Simulation summary

- Pt3In8Ga in Pm-3m: r2SCAN wavelength at the reflectance minimum 650 nm, reflectivity at the dip wavelength 57 %
- Rb3Pu(PO4)2 in C2/m: r²SCAN+U phosphorus 3p occupation number per atom 1.1, band center ε_3p − E_VBM of occupied P states -6.62 eV, oxygen 2p occupation number per atom 5.0, band center ε_2p − E_VBM of occupied O states -4.34 eV
- Ag3BiSe4 in I-42m: HSE06 computed energy gap including spin-orbit interaction 0.00 eV
- NiTe2Se2 in C2/m: HSE06 computed E_gap 0.00 eV
- Co2O3 in R-3: r²SCAN+U volume per atom 9.1 Å3/atom
- MgRu2O6 in P42/mnm: HSE06 computed lowest direct bandgap 1.45 eV
- Y5FeAg2 in Pbam: r2SCAN closest Y–Fe contact distance 2.61 Å, closest Y–Ag contact distance 2.99 Å
- Sr3RhAg in P21/c: r2SCAN mean net atomic charge of Sr from Bader analysis 1.17 e, mean net atomic charge of Rh from Bader analysis -2.02 e, mean net atomic charge of Ag from Bader analysis -1.49 e
- Na(NH3)2Br in C2/c: r²SCAN+rVV10 shifted to the HSE06 gap zero-frequency electronic refractive index 1.56, optical permittivity ε_opt 2.42, RI at 589 nm 1.58, optical birefringence (λ → ∞) 0.029, Δn at 589 nm 0.033, constringence 40
- MgPt4Al3 in Pmma: r2SCAN ε2^inter(0.5 eV) 46, ε2^inter(0.75 eV) 54, ε2^inter(1 eV) 51, ε2^inter(1.25 eV) 24, ε2^inter(1.5 eV) 19, ε2^inter(2 eV) 13
- Ca3Gd4O9 in R3: r2SCAN B/G ratio 2.80, longitudinal sound velocity vL 5.41 km s⁻¹, sound velocity vT (shear mode) 2.66 km s⁻¹, Debye velocity 2.99 km s⁻¹, Debye temp. 356 K, glass limit of κ_lat 0.95 W m-1 K-1
- Pd2Pt3Zn in Fddd: r2SCAN density of states at the Fermi energy including spin-orbit interaction 1.02 per eV per atom